Computed values

Ag2CdGeS4 [Pmn21]
functional: HSE06+D3
average volume per atom: 22.2 Å³ per atom

intermetallic Ta2Nb5 [I4/mmm]
functional: r²SCAN+rVV10
remark: 54% if the elements aren't told apart
largest {hkl} Wulff area fraction: 36.3 %